Calculated properties

AlGa$_6$AsSb$_6$ in No. 160; EV93; DOS within ~0.4 eV of E$_F$ 0.043 states/eV per atom
BiZr$_8$(001) surface in No. 139, 8.4 Å film; r²SCAN+SOC; vacuum work function 3.6 eV
Nb$_4$Ta$_5$ in No. 69; MS-B86bl; calculated band gap 0.0 eV
Cu$_3$Ru$_4$O$_{12}$ in No. 204, S-for-O substitution, 1 in 24; HSE06; DOS within ~0.4 eV of E$_F$ 0.152 states/eV per atom
fcc neptunium dihydride(111) surface, 14.8 Å film; PBEsol+SOC (remark: not the ground state; doubtful: differences from other cells or methods may come from unequal k-meshes, smearings or other settings); γ$_{surf}$ 1.2 J m-2
Sn$_2$Cr in No. 70; AM05 (remark: not the ground state); DOS within ~0.4 eV of E$_F$ 0.882 states/eV per atom; DOS spin polarization near E$_F$ 30.20 %; maximum spin magnetic moment on a single atom 2.872 μB
Cu$_2$Mg$_2$Ca(100) surface in No. 139, 8.3 Å film; r²SCAN+D3(BJ)-ATM; vacuum work function 3.6 eV
CeLi$_3$Sb$_2$ in No. 164; HSE06; calculated band gap 0.3 eV